crystal & space group & theory & E_f [eV/atom] \\
\hline
Ba2Hf2N3F3 & P-4m2 & PET-MAD-S 1.6+D3(BJ) (machine-learned potential) & -2.66 \\